According to hybrid DFT (HSE06), Ag3VSe4 (Ima2) has a total magnetic moment per atom of 0.05 μB/atom. At the hybrid DFT (HSE06) level, La3YLu2O9 (P3m1) (-2% biaxial strain in the (10-10) plane) shows a theoretical band-gap energy of 5.24 eV.